Simulation summary

Q: What does SevenNet-l3i5 (machine-learned potential) give for α-CdSO4(1 0 0) in #31 (13.0 Å film)?
A: The surface energy σ is 0.3 J/m^2.

Task: estimate the LDA result for bcc Mo(1 1 0) (19.9 Å film) (remark: doubtful: it includes the strain energy of another functional's geometry).
Answer: surface energy σ 3.2 J/m^2
As measured, Mo (bcc, Im-3m) has a mean surface energy of 2.2 J/m².